Calculated properties

WNi4Cu (F-43m, cubic) by HSE (remark: doubtful: it includes the strain energy of another functional's geometry) -> ΔH_f 0.26 eV/atom
La2YMg (Pmmm, orthorhombic) by GGA-PBEsol -> ΔH_f 0.01 eV/atom
KGaGe (P63/mmc) by GGA-PBEsol -> ΔH_f -0.20 eV/atom
c-Zr3N4 (I-43d) by GGA-PBEsol -> ΔH_f -1.68 eV/atom
K2Y2Se3S (Cm, monoclinic) by r²SCAN -> ΔH_f -2.06 eV/atom
Sc2PdCu2 (I4/mmm, tetragonal) by AM05 (remark: doubtful: it includes the strain energy of another functional's geometry) -> ΔH_f -0.47 eV/atom
LaPbSbO6 (P312, trigonal) by r²SCAN -> ΔH_f -2.04 eV/atom
LaTi2PdAu (I4mm, tetragonal) by r²SCAN -> ΔH_f -0.42 eV/atom
α-AuTi3 (Pm-3m, cubic) by RPA@PBEsol (remark: doubtful: it includes the strain energy of another functional's geometry) -> ΔH_f -0.25 eV/atom
Mg2Zn3Se5 (R3m, rhombohedral) by PET-MAD-S 1.6 (machine-learned potential) -> ΔH_f -1.10 eV/atom
KBr3 (R-3m, rhombohedral) by DFT-LDA -> ΔH_f -1.17 eV/atom
Ta2Mo2CN3 (Pmm2) by OFR2 (remark: doubtful: it includes the strain energy of another functional's geometry) -> ΔH_f -0.76 eV/atom
Si5Sn (I-4m2) by HSE (remark: doubtful: it includes the strain energy of another functional's geometry) -> ΔH_f 0.10 eV/atom
La2Y2O (P4/mmm, tetragonal) by r²SCAN -> ΔH_f -1.25 eV/atom
Tl2CdSnTe4 (I-42m, tetragonal) by r²SCAN -> ΔH_f -0.25 eV/atom
K3AuC4N4 (R3c, rhombohedral) by AM05 -> ΔH_f -0.15 eV/atom
LaNiBi (F-43m, cubic) by GGA-PBEsol -> ΔH_f -0.70 eV/atom
MgSnSSe (C2/m, monoclinic) by HSE -> ΔH_f -0.88 eV/atom
Ba2ZnAl7 (P-4m2, tetragonal) by DFT-LDA -> ΔH_f -0.27 eV/atom
CsKSe (P42/mmc) by MACE-MPA-0 (machine-learned potential) -> ΔH_f -1.07 eV/atom
Hf2PtAu (Cmmm, orthorhombic) by GGA-PBEsol (remark: doubtful: it relaxed to a cell whose proportions differ from the given one's by over 8%) -> ΔH_f -0.69 eV/atom
AlSBr (C2/m, monoclinic) by r2SCAN+D3(BJ) -> ΔH_f -1.38 eV/atom
CoSi2 (I4/mcm, tetragonal) by SevenNet-0 (machine-learned potential) -> ΔH_f -0.37 eV/atom [experiment: CoSi2 (Fm-3m): formation enthalpy = -24.6 kcal/mol, or -0.356 eV/atom (298 K)]
CaNi2PtAl2 (Cmmm, orthorhombic) by GGA-PBEsol -> ΔH_f -0.69 eV/atom
InAl2P2Bi (Cm, monoclinic) by r2SCAN+D3(BJ) (remark: doubtful: it includes the strain energy of another functional's geometry) -> ΔH_f -0.35 eV/atom
Zr6Ga2Al (P-62m) by HSE (remark: doubtful: it includes the strain energy of another functional's geometry) -> ΔH_f -0.43 eV/atom
Sr2Ag2SiGe (P4mm, tetragonal) by HSE (remark: doubtful: it includes the strain energy of another functional's geometry) -> ΔH_f -0.29 eV/atom
HfRh2Ni (P4/mmm, tetragonal) by RPA@PBEsol (remark: doubtful: it includes the strain energy of another functional's geometry) -> ΔH_f -0.68 eV/atom
PbHg2ZnTe4 (P3m1, trigonal) by HSE -> ΔH_f -0.33 eV/atom
Ca2PtH4 (I4/mmm) by HSE -> ΔH_f -0.68 eV/atom
Pb3SnTi2O9 (P4mm, tetragonal) by HSE -> ΔH_f -2.03 eV/atom
In3N2 (R-3m, rhombohedral) by r2SCAN+D3(BJ) -> ΔH_f 0.10 eV/atom